formula & system & functional & remark & result \\
\hline
amorphous InGaZnO_x (In/Ga/Zn molar ratio 10/1/1) & O atom (bonded to 2 In and 1 Ga at 1.82 to 2.28 Å), quenched sample no. 1, free of defects & LAK on r2SCAN geometries & such values missed their lab check; a learned potential made the glass & ¹⁷O NMR quadrupolar coupling parameter C_Q -4.39 MHz \\
amorphous SiO2 with 4.1 OH/nm² & reaction O-H* + AlMe3 → O-AlMe2* + CH4 (AlMe3 = trimethylaluminium), 1.45 nm² of surface per supercell & rev-vdW-DF2//r2SCAN+rVV10 & not checked against measurements; one patch of a glass that a learned potential made; the slab has a lower form & ΔE_rxn (separated reactants → adsorbed products) -2.53 eV; reaction energy from the separated reactants to the separated products -2.33 eV; byproduct desorption energy, E_des 0.20 eV \\
low-density amorphous structure of InGaZnO4 at 5.53 grams per cubic centimetre & O atom (bonded to 1 In and 3 Zn; 3.81 Å from the defect) at an O vacancy (charge 0; the missing O was bonded to 1 In, 1 Ga and 1 Zn; nearest metals Ga at 1.6 Å, In at 1.8 Å, Zn at 1.9 Å, Zn at 3.1 Å and Zn at 3.1 Å) & LAK on r2SCAN geometries & such values missed their lab check; a learned potential made the glass; includes a lasting rearrangement of the glass & ¹⁷O NMR quadrupolar coupling parameter C_Q -3.56 MHz \\
Cu_i in a-SiCN:H ([H] = 39 at.%) & cell average, taking the minimum-energy configuration from each cell & r2SCAN+rVV10 on r2SCAN geometries & not checked against measurements; the glass is a bond-switching model & (+/−) defect level above the top of the valence band 1.86 eV \\
Lu adatom on the mixed Al–Lu termination of L1_2-type Al3Lu(111) & ideal bulk-truncated surface & GGA-PBEsol & the same calculation in r2SCAN missed its lab check on pure metals' adatoms; this ideal face wouldn't be stable in equilibrium & energy barrier to migration 0.46 eV; diffusion activation energy Q = E_f + Em, stoichiometric crystal at 300 °C 1.86 eV \\
bare rutile TiO2(110) & ordered monolayer of the phosphonic acid C12H27O3P (R-PO(OH)2 → RPO3H* + H*, R = dodecyl, H* on a surface anion) & rev-vdW-DF2 & not checked against measurements; sensitive to the slab's thickness; a small difference, which magnifies errors; at one density or more, protons moved, so the layer isn't quite the equation's product & ΔE_rxn per additional molecule for a coverage change from 2.61 to 3.49 nm⁻² (exothermic if negative) -2.7 eV \\
bare W(110) & reaction SiH2(NEt2)2 → SiH2(NEt2)* + NEt2* (SiH2(NEt2)2 = bis(diethylamino)silane), 1.13 nm² cell & rev-vdW-DF2//r2SCAN+rVV10 & r2SCAN+rVV10 missed its lab check on barriers; crowded by its periodic images & reaction barrier from the adsorbed state 0.37 eV; transition-state level, with the zero of energy at the separated reactants -3.13 eV \\
(2×1) Si(100) with H on every dimer atom, one each & etch step (*Ge)2(*GeH)SiH + HCl(g) → (*Ge)2SiHCl + *GeH2 (HCl breaking the Si-Ge dimer bond; Ge in place of three of the site's Si neighbours), periodic surface cell, 1.18 nm² in area & ωB97M-V//r2SCAN+rVV10 & r2SCAN+rVV10 missed its lab check on barriers & energy barrier from the adsorbed state 1.54 eV; relative energy of the transition state, with the separated reactants as zero 1.39 eV; Ea,rev 2.28 eV; overall activation energy, taken as the largest climb from any state to a later one 1.54 eV \\
amorphous InGaZnO_x (In/Ga/Zn molar ratio 5/1/3) & O atom (bonded to 4 Zn; 3.95 Å from the defect) at interstitial H (charge -1; as H on metal; nearest metals In at 1.8 Å, Zn at 1.9 Å, In at 2.7 Å, Zn at 2.8 Å and Zn at 3.6 Å) & r2SCAN meta-GGA & such values missed their lab check; a learned potential made the glass; usually not the lowest form at this charge & ¹⁷O NMR quadrupolar coupling parameter C_Q 3.25 MHz; quadrupolar asymmetry parameter ηQ 0.74 \\
aqueous cleavage of the Si-Si bond of SiH2-SiH2 in the ring SiH2(SiH2)4 (a cluster model of amorphous silicon) by F⁻ & 3 additional explicit waters, etchant concentration 1 mol/L, associative mechanism, alternative to the lowest-energy path located & PBE0-D3(BJ)/SMD//B3LYP-D4 & this method missed its lab check; rough, as a constrained structure stands in for a saddle & Gibbs free energy barrier at 25 °C (largest rise from the reactants or any preceding minimum) 90.2 kJ/mol \\
In2O3 in the amorphous phase & O atom (bonded to 4 In; 3.01 Å from the defect) at interstitial H (charge +1; as a hydroxyl; nearest metals In at 2.6 Å, In at 2.8 Å, In at 2.9 Å, In at 3.2 Å and In at 3.3 Å) & r2SCAN meta-GGA & not checked against measurements; a learned potential made the glass; without the cell's charged background, about 0.2 eV higher per unit of positive charge; with the core hole its sign may differ & O 1s BE shift (initial state only) vs. mean O BE of the defect-free film 0.51 eV; initial-state ΔBE(O 1s) vs. the same atom without the defect 0.07 eV \\
dissociative electron attachment to gas-phase IrCl2Br2 yielding Cl⁻ and IrClBr2 & - & PBE0-D3(BJ)//ωB97X-D3(BJ) & not checked against measurements; a ground state's spin is unsure & thermodynamic energy threshold E_thr at 0 K -1.23 eV \\
(001)-oriented monoclinic HfO2 after surface hydroxylation (7.6 × 10¹⁴ OH/cm² in bridging sites) & surface O atom (bonded to H and 2 Hf, and to Hf of the adsorbate; level with the adsorbate-free surface's top heavy atom) beside the adsorbed product of the step O-H* + Hf(NEtMe)4 → O-Hf(NEtMe)3* + HNEtMe, adsorbed at an areal density of 0.95/nm² & HSE06 ΔSCF on r2SCAN+rVV10 geometries & its lab check passed, but had no case like this; the product may have lower forms & O 1s core-level binding energy (CLBE, from the surface's pre-adsorption vacuum level, aligned to one measured peak) 537.29 eV; EB(O 1s) − EB(substrate O 1s) 1.98 eV \\
TS for the homogeneous vapor-phase exchange of ligands that converts Co(CH2CHCH2)(CO)3 and Si2H6 into CoH(CO)3 and CH2CHCH2SiH2SiH3 & singlet PES & ωB97X-D3(BJ) & a structure keeps a stray imaginary mode & incipient Si–C bond distance 2.09 Å; MBO(Si···C) for the bond being formed 0.68 \\
otherwise H-covered diamond(111) & reaction CH3* → CH2* + H* (decomposition of an adsorbed fragment; the group's H moves to a surface C atom that is two bonds from its site) at two neighbouring top atoms (C-CH3 and bare C), simulation box cross-sectional area: 0.88 nm2 & rev-vdW-DF2//r2SCAN+rVV10 & r2SCAN+rVV10 missed its lab check on barriers & barrier height ΔE‡ 1.09 eV; reverse barrier height 1.02 eV \\
reaction Ru(tmm)* + O* → Ru(CH2C(CH)CH2)* + OH* on Ru(10-11) & tmm: trimethylenemethane & harmonic transition-state theory on RPBE//rev-vdW-DF2 & - & log10 of the forward rate constant in s⁻¹ at 200 °C, per site at unit coverages -1.9; log10 of the forward rate constant in s⁻¹ at 300 °C, per site at unit coverages 0.7; log10 of the forward rate constant in s⁻¹ at 400 °C, per site at unit coverages 2.5; 300 °C reverse rate constant per site at unit coverages, log10(k/s⁻¹) 4.3 \\
gaseous Cl2O & name: dichlorine monoxide & ωB97M-V//ωB97X-D3(BJ) & - & change in cation energy upon geometry optimization from the neutral structure -0.12 eV; change in the anion's energy on relaxing from the neutral's geometry (the anion is much stretched) -1.50 eV \\
4H-SiC(0001), with one H on each top Si atom & etch step (*C)3SiH + H2O(g) → (*C)2SiH(OH) + *CH (H2O breaking the Si-C back bond), 0.98 nm² cell & rev-vdW-DF2//r2SCAN+rVV10 & r2SCAN+rVV10 missed its lab check on barriers; on the hexagonally stacked one of this polytype's two terraces & activation energy Ea with respect to the adsorbed reactant state 2.35 eV; transition-state energy minus the sum of the isolated reactant energies 2.26 eV; activation energy of the reverse reaction 1.25 eV; effective barrier (largest energy rise from an earlier to a later state along the pathway) 2.35 eV \\
CH3Br adsorbed on the (110) facet of Al3Ti with Al as the terminating layer & - & rev-vdW-DF2 & this method missed its lab check & ΔE_ads (negative for stable adsorption) -0.37 eV; formation energy relative to CH4(g), HBr(g) and H2(g) 0.39 eV \\
F-for-O substitution in the amorphous SiO2 layer of an Pt(111)-electrode stack & d = 2.2 Å from the electrode's outermost plane, interface 1, 2 Pt + 1 Si coordination, 9.9×10¹³ cm^-2 & LAK & one site in one model; includes a wider rearrangement of the stack; run without spin; not checked against measurements & E^f at EF of the metal electrode, vs. F2 and O2 molecules -1.44 eV \\
H2O adsorbed on Mo(110) & - & detailed balance with unit sticking on rev-vdW-DF2 & this method missed its lab check on binding energies & base-10 logarithm of the desorption rate constant in s⁻¹ at 200 °C 8.4; base-10 logarithm of the desorption rate constant in s⁻¹ at 300 °C 9.4; base-10 logarithm of the desorption rate constant in s⁻¹ at 400 °C 10.2 \\
bare Cu(110) surface & reaction SiMe3(NMe2) → SiMe3* + NMe2* (dissociative adsorption), slab model with a 1.08 nm² lateral cell & rev-vdW-DF2//r2SCAN+rVV10 & r2SCAN+rVV10 missed its lab check on barriers; a lower path may exist & energy barrier measured from the adsorbed state 1.51 eV; ΔE‡ measured from the infinitely separated reactants 0.59 eV; reverse reaction barrier 1.31 eV; overall reaction barrier, maximum energy rise from any state to a subsequent state 1.51 eV \\
the gas-phase reaction Fe(C4H6)(CO)3 → Fe(CO)3 + butadiene & C4H6: butadiene & a collision-limit estimate on CCSD(T)//PBE0-D3(BJ) & not checked against measurements; a large T1 diagnostic & log₁₀ of the upper-bound high-pressure-limit rate coefficient in s⁻¹ at 200 °C -13.4; log₁₀ of the upper-bound high-pressure-limit rate coefficient in s⁻¹ at 300 °C -7.4; log₁₀ of the upper-bound high-pressure-limit rate coefficient in s⁻¹ at 400 °C -3.1 \\
amorphous Al2O3 with 7.2 OH groups/nm² & C atom (bonded to H and 2 C; one of 3 alike) of intact adsorbed pyridine, adsorbed at an areal density of 0.90/nm² & r2SCAN on r2SCAN+rVV10 geometries & one small patch, and a learned potential made the glass; the surface is metastable, as it has a lower form & ground-state QTAIM charge of C 0.12 e; q_Bader(C) with the core hole (hole charge included) -1.25 e; gain in QTAIM electron population of the adsorbate due to the core hole (exaggerates the charge transfer) 0.10; difference between the highest and lowest initial-state C 1s shifts of like atoms 0.34 eV \\